Relaxed structures from a DFT study of Sc on Si's site at the C core of the Frank partial of vacancy type in SiC (P63mc)

They can include metastable forms and reference structures, such as a clean host or a free molecule. Learned potentials proposed many of the starting structures, and made any amorphous part.

The defect in the dipole's cell (C360ScSi359, charge -1), relaxed in r2SCAN:
720
Lattice="15.9459 -19.0004 0.0069 16.0182 19.0004 0.1043 0 0 12.3107" pbc="T T T"
C 15.938 -9.073 0.032
C 21.253 -8.99 0.05
Si 19.474 -8.43 0.048
Si 10.671 -5.588 0.034
C 14.202 -6.491 0.055
C 19.483 -6.543 0.072
Si 15.984 -5.929 0.071
Si 21.237 -5.864 0.074
C 16.037 -4.059 0.108
C 21.255 -3.998 0.095
C 10.751 -3.727 0.102
Si 17.797 -3.437 0.112
Si 12.568 -3.345 0.119
C 8.987 2.861 0.111
Si 21.248 3.988 0.149
C 10.687 5.602 0.113
Si 7.113 5.754 0.063
C 21.274 5.847 0.109
C 16.009 5.928 0.124
Si 12.455 6.372 0.118
Si 17.769 6.57 0.117
C 7.124 7.662 0.062
C 12.467 8.251 0.096
C 17.767 8.461 0.093
Si 10.659 8.68 0.085
Si 15.992 9.077 0.092
C 10.663 10.563 0.064
C 17.875 -1.565 0.152
C 12.697 -1.516 0.191
Si 10.982 -0.881 0.236
Si 16.132 -0.937 0.163
Si 21.359 -0.915 0.152
C 16.127 0.929 0.196
Si 14.389 1.547 0.209
Si 19.54 1.55 0.225
C 14.293 3.407 0.162
C 19.492 3.419 0.158
Si 10.731 3.74 0.15
Si 16.03 4.054 0.154
C 11.044 0.91 0.292
C 21.277 0.914 0.307
Si 9.222 1.013 0.385
Si 6.348 0.222 1.206
C 4.488 -0.357 1.337
C 25.256 0.459 1.345
C 8.006 -3.328 1.449
C 2.625 -2.901 1.444
Si 4.461 -2.31 1.414
Si 0.789 0.326 1.42
C 16.778 -16.749 1.465
C 18.613 -14.193 1.515
C 13.231 -14.039 1.499
Si 15.029 -13.487 1.51
Si 20.4 -13.506 1.543
C 15.041 -11.57 1.541
C 9.73 -11.106 1.522
Si 13.286 -10.825 1.537
C 7.943 -8.404 1.512
Si 11.518 -8.155 1.546
C 6.17 -5.68 1.48
Si 7.981 -5.237 1.474
Si 24.229 -1.105 1.538
C 30.889 -0.305 1.535
Si 27.184 0.53 1.477
C 6.344 2.296 1.468
Si 2.661 2.882 1.463
C 20.398 -11.577 1.571
Si 18.605 -10.99 1.559
C 18.599 -9.091 1.58
C 13.271 -8.935 1.558
C 23.925 -8.744 1.598
Si 16.831 -8.455 1.578
Si 22.119 -8.301 1.594
C 16.848 -6.566 1.606
C 22.119 -6.434 1.61
C 11.534 -6.277 1.57
Si 18.612 -5.935 1.615
Si 13.347 -5.836 1.6
Si 23.867 -5.71 1.599
C 18.651 -4.062 1.643
C 23.844 -3.89 1.597
Si 20.399 -3.404 1.642
Si 9.826 -3.023 1.624
Si 25.498 -2.978 1.591
C 29.106 -2.934 1.566
C 27.363 2.519 1.562
Si 29.185 3.026 1.573
Si 8.035 3.306 1.624
Si 23.876 3.798 1.579
C 8.026 5.22 1.612
C 23.931 5.642 1.59
Si 25.752 6 1.603
Si 9.774 6.095 1.643
Si 20.414 6.507 1.646
C 9.796 7.981 1.626
Si 7.981 8.377 1.602
C 15.122 8.421 1.635
C 20.417 8.387 1.625
Si 23.991 8.715 1.615
Si 13.329 8.939 1.631
Si 18.655 9.077 1.627
C 13.319 10.84 1.607
C 18.642 10.975 1.608
Si 11.511 11.297 1.6
Si 22.204 11.412 1.605
Si 16.86 11.634 1.604
C 11.496 13.213 1.588
C 16.841 13.555 1.583
Si 13.218 14.087 1.58
Si 18.642 14.175 1.576
Si 14.968 16.755 1.554
C 13.417 -3.988 1.651
Si 15.192 -3.42 1.656
C 15.281 -1.555 1.701
C 20.492 -1.544 1.685
Si 13.551 -0.919 1.727
Si 18.732 -0.938 1.695
Si 16.959 1.56 1.734
C 11.678 3.317 1.702
C 16.895 3.437 1.697
C 22.091 3.356 1.692
Si 13.408 3.986 1.696
Si 18.64 4.054 1.693
C 13.37 5.838 1.662
C 18.64 5.929 1.66
Si 15.124 6.534 1.659
C 9.954 -1.186 1.805
C 13.569 0.924 1.758
C 18.698 0.926 1.754
Si 11.826 1.5 1.806
Si 22.168 1.512 1.885
C 8.765 -0.073 2.037
C 7.281 -0.56 2.597
Si 24.478 1.273 2.832
Si 7.185 -2.517 2.915
C 1.714 -0.322 2.95
Si 3.565 0.307 2.911
C 14.036 -16.691 3.002
Si 15.869 -16.096 3.009
C 15.909 -14.17 3.043
Si 12.38 -13.299 3.044
Si 8.847 -7.857 3.047
C 8.84 -5.96 3.03
Si 5.319 -4.947 3.011
C 5.345 -3.002 2.97
C 28.055 -0.271 3.038
C 3.581 2.243 2.992
Si 5.401 2.915 3.016
Si 17.708 -13.55 3.056
C 17.715 -11.631 3.09
C 12.383 -11.387 3.072
Si 15.941 -10.967 3.086
Si 21.262 -10.876 3.116
Si 10.635 -10.574 3.064
C 15.939 -9.073 3.11
C 21.253 -8.989 3.127
C 10.603 -8.686 3.076
Si 14.181 -8.368 3.104
Si 19.474 -8.43 3.125
Si 24.799 -8.039 3.138
C 14.206 -6.492 3.134
C 24.8 -6.168 3.137
Si 15.987 -5.93 3.149
Si 10.667 -5.579 3.104
Si 26.522 -5.269 3.133
Si 22.992 -3.316 3.135
C 26.491 -3.339 3.127
Si 28.155 -2.334 3.099
C 23.156 -1.42 3.109
Si 29.958 0.356 3.07
C 24.696 3.09 3.096
Si 26.542 3.323 3.112
C 5.376 4.884 3.071
C 26.6 5.243 3.137
Si 7.113 5.751 3.137
Si 23.072 6.324 3.142
C 7.124 7.66 3.137
C 10.663 10.563 3.141
C 21.304 10.844 3.147
C 15.974 10.98 3.147
Si 14.176 11.552 3.142
Si 19.54 11.588 3.143
C 14.147 13.493 3.122
C 19.53 13.507 3.121
Si 15.93 14.189 3.118
C 15.9 16.118 3.095
Si 17.729 16.751 3.083
C 19.483 -6.543 3.15
Si 21.237 -5.863 3.152
C 16.043 -4.06 3.186
C 21.255 -3.998 3.173
C 10.719 -3.714 3.157
Si 17.8 -3.437 3.19
Si 12.556 -3.341 3.188
C 17.876 -1.564 3.23
Si 16.134 -0.936 3.242
Si 21.359 -0.915 3.23
C 8.987 2.864 3.19
C 14.294 3.408 3.24
C 19.492 3.419 3.236
Si 10.732 3.74 3.229
Si 21.247 3.987 3.227
Si 16.031 4.055 3.232
C 10.687 5.602 3.191
C 21.273 5.846 3.186
C 16.009 5.928 3.202
Si 12.456 6.372 3.196
Si 17.769 6.57 3.195
C 23.073 8.194 3.15
C 12.467 8.251 3.174
C 17.768 8.462 3.17
Si 10.659 8.68 3.162
Si 21.321 8.955 3.159
Si 15.992 9.078 3.169
C 12.694 -1.514 3.268
Si 10.979 -0.875 3.318
C 16.128 0.929 3.273
Si 14.39 1.547 3.286
Si 19.54 1.55 3.303
C 11.043 0.915 3.371
C 21.277 0.914 3.385
Si 9.22 1.02 3.47
Si 6.351 0.232 4.297
C 4.486 -0.352 4.418
C 25.257 0.459 4.423
C 16.776 -16.748 4.54
C 7.998 -3.316 4.479
C 2.624 -2.899 4.521
Si 4.459 -2.306 4.501
Si 0.785 0.326 4.497
C 6.341 2.306 4.547
Si 2.657 2.885 4.537
C 18.611 -14.19 4.589
C 13.231 -14.039 4.577
Si 15.029 -13.487 4.588
Si 20.397 -13.497 4.611
C 15.041 -11.569 4.619
C 20.396 -11.572 4.643
C 9.729 -11.105 4.599
Si 18.604 -10.988 4.635
Si 13.285 -10.824 4.615
C 13.27 -8.934 4.635
C 7.944 -8.399 4.582
Si 11.517 -8.152 4.62
C 11.531 -6.274 4.639
C 6.169 -5.676 4.559
Si 7.977 -5.227 4.55
C 29.105 -2.934 4.642
Si 24.229 -1.105 4.616
C 30.887 -0.305 4.611
Si 27.184 0.53 4.555
C 27.363 2.519 4.64
Si 14.968 16.755 4.629
C 18.598 -9.09 4.658
C 23.925 -8.744 4.675
Si 16.83 -8.454 4.656
Si 22.119 -8.301 4.671
C 16.849 -6.566 4.685
C 22.119 -6.434 4.687
Si 18.612 -5.935 4.693
Si 13.346 -5.835 4.673
Si 23.867 -5.71 4.677
C 18.651 -4.062 4.722
C 13.414 -3.986 4.717
C 23.844 -3.89 4.675
Si 15.191 -3.419 4.729
Si 20.399 -3.404 4.721
Si 9.817 -3.017 4.697
Si 25.498 -2.978 4.669
Si 29.185 3.026 4.651
Si 8.035 3.313 4.701
Si 23.876 3.798 4.657
C 8.025 5.226 4.689
C 23.931 5.642 4.668
C 13.371 5.839 4.74
C 18.64 5.929 4.737
Si 25.752 6 4.68
Si 9.774 6.097 4.721
Si 15.124 6.534 4.736
Si 20.414 6.507 4.723
C 9.796 7.982 4.703
Si 7.981 8.378 4.678
C 15.122 8.421 4.712
C 20.416 8.388 4.702
Si 23.991 8.718 4.689
Si 13.329 8.94 4.708
Si 18.655 9.078 4.705
C 13.319 10.84 4.684
C 18.642 10.975 4.686
Si 11.511 11.298 4.678
Si 22.204 11.415 4.685
Si 16.86 11.634 4.682
C 11.496 13.213 4.665
C 16.841 13.556 4.66
Si 13.217 14.087 4.657
Si 18.642 14.176 4.656
C 15.279 -1.554 4.778
C 20.492 -1.544 4.763
Si 13.548 -0.918 4.806
Si 18.732 -0.938 4.774
C 13.572 0.924 4.834
C 18.697 0.927 4.832
Si 16.959 1.56 4.812
C 11.679 3.317 4.781
C 16.895 3.437 4.775
C 22.092 3.356 4.77
Si 13.408 3.986 4.774
Si 18.64 4.054 4.77
C 9.947 -1.181 4.885
Si 11.83 1.5 4.886
Si 22.168 1.512 4.963
C 8.764 -0.058 5.12
C 7.279 -0.546 5.688
Si 24.478 1.273 5.91
C 5.343 -3.001 6.048
Si 7.192 -2.526 5.991
C 1.708 -0.319 6.024
Si 3.557 0.314 5.988
C 14.037 -16.691 6.08
Si 15.871 -16.096 6.087
C 15.91 -14.17 6.121
Si 17.709 -13.55 6.134
Si 12.38 -13.299 6.121
C 12.384 -11.388 6.149
Si 10.637 -10.574 6.141
Si 8.851 -7.861 6.119
C 8.846 -5.98 6.094
Si 5.318 -4.943 6.095
C 28.056 -0.271 6.116
Si 29.959 0.355 6.148
C 3.575 2.254 6.064
Si 5.383 2.957 6.078
C 5.367 4.909 6.138
C 17.716 -11.63 6.167
Si 15.941 -10.967 6.163
Si 21.261 -10.876 6.193
C 15.937 -9.073 6.187
C 21.252 -8.989 6.204
C 10.606 -8.689 6.152
Si 14.179 -8.367 6.181
Si 19.473 -8.43 6.203
Si 24.799 -8.04 6.216
C 14.202 -6.491 6.21
C 19.483 -6.543 6.228
C 24.801 -6.168 6.215
Si 15.984 -5.929 6.226
Si 21.237 -5.864 6.23
Si 10.667 -5.58 6.175
Si 26.522 -5.269 6.211
C 10.741 -3.718 6.214
Si 22.992 -3.316 6.213
C 26.492 -3.339 6.205
Si 28.157 -2.334 6.176
C 23.156 -1.42 6.187
C 24.696 3.09 6.174
Si 26.542 3.323 6.189
C 26.6 5.244 6.214
Si 7.111 5.759 6.212
Si 23.073 6.327 6.219
C 7.124 7.665 6.214
C 23.075 8.198 6.227
C 17.767 8.461 6.247
Si 10.659 8.681 6.24
Si 21.321 8.956 6.237
Si 15.992 9.078 6.247
C 10.663 10.563 6.219
C 21.304 10.843 6.225
C 15.974 10.98 6.225
Si 14.175 11.552 6.219
Si 19.54 11.589 6.222
C 14.146 13.493 6.199
C 19.529 13.507 6.199
Si 15.929 14.189 6.195
C 15.893 16.118 6.169
Si 17.719 16.752 6.159
C 16.037 -4.059 6.263
C 21.255 -3.998 6.251
Si 17.797 -3.437 6.268
Si 12.563 -3.342 6.258
C 17.875 -1.564 6.308
C 12.689 -1.513 6.346
Si 16.133 -0.936 6.319
Si 21.359 -0.915 6.308
C 8.99 2.879 6.264
C 14.293 3.408 6.318
C 19.492 3.42 6.314
Si 10.732 3.746 6.306
Si 21.248 3.988 6.304
Si 16.03 4.054 6.31
C 10.688 5.606 6.268
C 21.274 5.847 6.264
C 16.009 5.928 6.279
Si 12.456 6.373 6.273
Si 17.769 6.57 6.272
C 12.468 8.252 6.251
Si 10.967 -0.879 6.401
C 11.051 0.912 6.449
C 16.127 0.929 6.351
Si 14.388 1.547 6.365
Si 19.54 1.55 6.38
C 21.277 0.914 6.462
Si 9.235 1.043 6.545
C 8.061 -3.393 7.448
Si 6.309 0.348 7.351
C 4.475 -0.335 7.491
C 25.257 0.459 7.501
C 16.778 -16.748 7.62
C 6.166 -5.68 7.636
Si 7.979 -5.229 7.609
C 2.606 -2.895 7.587
Si 4.45 -2.309 7.587
Si 0.787 0.326 7.576
Si 27.184 0.53 7.633
C 6.313 2.377 7.592
Si 2.66 2.886 7.617
C 18.613 -14.19 7.669
C 13.231 -14.039 7.655
Si 15.03 -13.487 7.666
Si 20.4 -13.5 7.694
C 15.042 -11.569 7.697
C 20.398 -11.573 7.724
C 9.73 -11.104 7.676
Si 18.605 -10.989 7.714
Si 13.285 -10.824 7.693
C 18.598 -9.09 7.735
C 13.269 -8.934 7.712
Si 16.83 -8.454 7.733
C 7.946 -8.395 7.66
Si 22.119 -8.302 7.749
Si 11.515 -8.152 7.698
C 11.527 -6.273 7.716
Si 9.82 -3.039 7.747
Si 25.498 -2.978 7.747
C 29.107 -2.934 7.72
Si 24.23 -1.105 7.693
C 30.888 -0.305 7.69
C 27.363 2.519 7.717
Si 29.186 3.025 7.729
Si 23.876 3.798 7.734
C 23.931 5.643 7.745
C 11.496 13.213 7.743
C 16.839 13.555 7.738
Si 13.218 14.087 7.735
Si 18.64 14.178 7.735
Si 14.97 16.754 7.708
C 23.925 -8.743 7.753
C 16.847 -6.566 7.762
C 22.119 -6.434 7.765
Si 18.611 -5.935 7.77
Si 13.342 -5.834 7.751
Si 23.867 -5.71 7.755
C 18.65 -4.062 7.8
C 13.407 -3.986 7.797
C 23.845 -3.89 7.752
Si 15.186 -3.419 7.808
Si 20.398 -3.404 7.798
C 20.492 -1.544 7.84
Si 8.026 3.324 7.771
C 22.092 3.356 7.847
Si 18.64 4.054 7.848
C 8.024 5.234 7.765
C 13.37 5.839 7.818
C 18.64 5.929 7.815
Si 25.752 6.001 7.758
Si 9.774 6.099 7.798
Si 15.124 6.534 7.814
Si 20.414 6.507 7.801
C 9.796 7.984 7.781
Si 7.981 8.378 7.757
C 15.123 8.421 7.79
C 20.416 8.387 7.779
Si 23.993 8.722 7.767
Si 13.329 8.94 7.786
Si 18.655 9.077 7.782
C 13.319 10.84 7.762
C 18.641 10.972 7.762
Si 11.511 11.298 7.756
Si 22.203 11.419 7.762
Si 16.86 11.634 7.76
C 15.279 -1.555 7.855
Si 13.548 -0.919 7.882
Si 18.732 -0.938 7.851
C 13.57 0.925 7.914
C 18.697 0.927 7.909
Si 16.958 1.56 7.889
C 11.677 3.319 7.859
C 16.895 3.437 7.852
Si 13.407 3.986 7.852
C 9.919 -1.188 7.968
Si 11.826 1.502 7.967
Si 22.168 1.512 8.04
C 8.754 0.036 8.169
C 7.259 -0.181 8.763
Si 24.478 1.273 8.987
C 5.228 -3.03 9.123
Sc 7.296 -2.338 9.146
C 1.713 -0.319 9.106
Si 3.566 0.316 9.067
C 3.58 2.253 9.148
C 14.038 -16.692 9.158
Si 15.872 -16.096 9.165
C 15.911 -14.17 9.199
Si 17.71 -13.55 9.213
Si 12.38 -13.299 9.199
C 17.716 -11.631 9.246
C 12.384 -11.387 9.227
Si 15.941 -10.967 9.241
Si 10.637 -10.572 9.218
C 10.605 -8.686 9.23
Si 8.85 -7.854 9.2
C 8.84 -5.967 9.182
Si 5.313 -4.925 9.165
C 28.056 -0.271 9.194
Si 29.959 0.355 9.226
Si 5.394 2.943 9.17
C 5.374 4.898 9.229
Si 17.726 16.752 9.239
Si 21.262 -10.877 9.273
C 15.937 -9.073 9.265
C 21.252 -8.989 9.283
Si 14.179 -8.367 9.259
Si 19.473 -8.43 9.281
Si 24.799 -8.04 9.294
C 14.2 -6.49 9.287
C 19.483 -6.543 9.306
C 24.801 -6.168 9.293
Si 15.983 -5.929 9.304
Si 21.237 -5.864 9.307
Si 10.662 -5.579 9.256
Si 26.522 -5.269 9.289
C 16.036 -4.06 9.34
C 21.255 -3.998 9.328
C 10.72 -3.719 9.306
Si 17.796 -3.437 9.345
Si 12.55 -3.342 9.34
Si 22.992 -3.316 9.291
C 26.493 -3.339 9.283
Si 28.157 -2.334 9.254
C 23.156 -1.42 9.265
C 8.978 2.881 9.345
C 24.696 3.091 9.251
Si 26.542 3.323 9.267
C 26.6 5.244 9.292
C 10.686 5.605 9.346
Si 7.114 5.757 9.294
C 21.274 5.847 9.342
Si 23.073 6.327 9.297
Si 17.769 6.57 9.35
C 7.125 7.664 9.294
C 23.075 8.198 9.304
C 12.467 8.252 9.329
C 17.768 8.461 9.326
Si 10.659 8.681 9.318
Si 21.321 8.956 9.314
Si 15.992 9.078 9.325
C 10.663 10.563 9.297
C 21.303 10.84 9.301
C 15.974 10.98 9.303
Si 14.176 11.552 9.297
Si 19.537 11.586 9.299
C 14.146 13.493 9.277
C 19.522 13.493 9.277
Si 15.93 14.188 9.273
C 15.897 16.118 9.251
C 17.875 -1.565 9.385
C 12.688 -1.513 9.419
Si 16.132 -0.937 9.396
Si 21.359 -0.915 9.385
C 16.127 0.929 9.429
Si 14.389 1.547 9.442
C 14.293 3.408 9.396
C 19.492 3.42 9.391
Si 10.727 3.744 9.384
Si 21.248 3.988 9.382
Si 16.03 4.054 9.387
C 16.009 5.928 9.357
Si 12.455 6.373 9.351
Si 10.968 -0.878 9.47
C 11.044 0.915 9.532
C 21.277 0.914 9.54
Si 19.54 1.55 9.458
Si 9.217 1.044 9.62
Si 6.374 0.311 10.423
Si 4.449 -2.309 10.639
C 4.5 -0.336 10.568
C 25.257 0.459 10.578
C 16.779 -16.749 10.698
C 18.614 -14.191 10.749
C 13.231 -14.039 10.732
Si 15.03 -13.487 10.743
C 7.948 -8.396 10.742
C 6.169 -5.685 10.712
Si 7.994 -5.266 10.735
C 2.607 -2.896 10.69
Si 0.788 0.325 10.654
Si 27.184 0.53 10.71
C 6.333 2.335 10.718
Si 2.662 2.885 10.697
Si 20.401 -13.503 10.777
C 15.042 -11.57 10.774
C 20.398 -11.576 10.804
C 9.73 -11.104 10.754
Si 18.605 -10.99 10.792
Si 13.286 -10.824 10.77
C 18.598 -9.091 10.813
C 13.269 -8.934 10.791
C 23.925 -8.744 10.832
Si 16.83 -8.454 10.811
Si 22.119 -8.302 10.827
Si 11.515 -8.153 10.777
C 16.847 -6.566 10.839
C 22.119 -6.434 10.843
C 11.527 -6.274 10.798
Si 18.611 -5.935 10.848
Si 13.342 -5.834 10.829
Si 23.867 -5.71 10.832
C 23.845 -3.89 10.83
C 8.098 -3.454 10.828
Si 25.498 -2.978 10.824
C 29.107 -2.934 10.799
Si 24.229 -1.105 10.771
C 30.888 -0.305 10.768
C 27.363 2.519 10.795
Si 29.186 3.025 10.806
Si 23.876 3.798 10.812
C 8.025 5.231 10.848
C 23.931 5.643 10.823
Si 25.752 6.001 10.835
Si 7.981 8.377 10.836
Si 23.993 8.721 10.845
C 13.319 10.84 10.84
C 18.641 10.971 10.843
Si 11.512 11.297 10.833
Si 22.202 11.415 10.837
Si 16.86 11.634 10.838
C 11.496 13.213 10.821
C 16.839 13.555 10.817
Si 13.218 14.087 10.813
Si 18.641 14.177 10.808
Si 14.97 16.754 10.787
C 18.649 -4.063 10.877
C 13.407 -3.986 10.876
Si 15.185 -3.42 10.885
Si 20.398 -3.404 10.875
Si 9.846 -3.056 10.889
C 15.279 -1.555 10.932
C 20.492 -1.544 10.918
Si 18.732 -0.938 10.928
Si 8.029 3.321 10.86
C 11.678 3.318 10.935
C 16.895 3.437 10.93
C 22.092 3.356 10.925
Si 13.407 3.986 10.929
Si 18.64 4.054 10.926
C 13.37 5.839 10.895
C 18.64 5.929 10.893
Si 9.774 6.098 10.877
Si 15.124 6.534 10.892
Si 20.414 6.507 10.878
C 9.796 7.983 10.859
C 15.123 8.421 10.868
C 20.417 8.387 10.857
Si 13.329 8.94 10.864
Si 18.655 9.076 10.861
C 9.96 -1.203 11.035
Si 13.547 -0.92 10.957
C 13.571 0.923 10.992
C 18.697 0.926 10.987
Si 11.829 1.501 11.04
Si 16.959 1.56 10.967
Si 22.168 1.512 11.118
C 8.778 -0.085 11.264
C 7.295 -0.581 11.784
Si 3.57 0.31 12.137
Si 24.478 1.273 12.064
C 14.038 -16.691 12.235
Si 15.871 -16.096 12.243
Si 5.321 -4.951 12.237
C 5.35 -3.008 12.203
Si 7.205 -2.559 12.161
C 1.715 -0.32 12.184
C 3.581 2.248 12.228
C 15.91 -14.17 12.277
Si 17.71 -13.551 12.291
Si 12.381 -13.3 12.277
C 17.716 -11.632 12.324
C 12.385 -11.389 12.305
Si 15.941 -10.968 12.319
Si 10.638 -10.576 12.297
C 10.608 -8.693 12.311
Si 14.18 -8.367 12.337
Si 8.854 -7.872 12.289
C 8.854 -5.999 12.283
Si 28.157 -2.334 12.332
C 23.156 -1.42 12.342
C 28.056 -0.271 12.272
Si 29.959 0.355 12.304
Si 5.396 2.932 12.255
C 24.696 3.09 12.328
Si 26.542 3.323 12.344
C 5.374 4.891 12.311
C 15.894 16.118 12.332
Si 17.72 16.752 12.319
Si 21.262 -10.878 12.352
Si 24.799 -8.04 12.372
C 24.801 -6.169 12.37
Si 26.522 -5.269 12.366
Si 22.992 -3.316 12.368
C 26.492 -3.339 12.36
C 26.6 5.243 12.369
Si 23.073 6.327 12.374
C 23.075 8.198 12.382
Si 21.321 8.955 12.392
C 21.304 10.841 12.38
C 15.974 10.98 12.381
Si 14.176 11.551 12.375
Si 19.54 11.587 12.375
C 14.146 13.493 12.356
C 19.529 13.505 12.354
Si 15.929 14.189 12.351
